An O atom (bonded to 2 In and 2 Zn; 3.42 Å from the defect) at interstitial H (charge +1; as a hydroxyl; nearest metals Ga at 2.3 Å, Ga at 2.5 Å, In at 3.2 Å, Ga at 3.4 Å and In at 3.5 Å) in non-crystalline InGaZnO₄ formed by cooling at 270 kelvin per picosecond was studied in LAK on r2SCAN geometries (remark: such values missed their lab check; a learned potential made the glass; includes a lasting rearrangement of the glass), where its ¹⁷O QCC (C_Q) equals 2.95 MHz.